Computed values

Task: estimate the GGA-PBEsol result for monoclinic Nb3O8W (C2/m) (under uniaxial strain of +1.5% in the [010] direction).
Answer: longest O–neighbour distance in the first coordination sphere 2.076 Å and mean ε_trans -0.439 %

Task: estimate the GGA-PBE result for orthorhombic HfO2 (Pca21) (under uniaxial strain of -1% in the [100] direction).
Answer: longest O–neighbour distance in the first coordination sphere 2.242 Å and mean ε_trans 0.233 %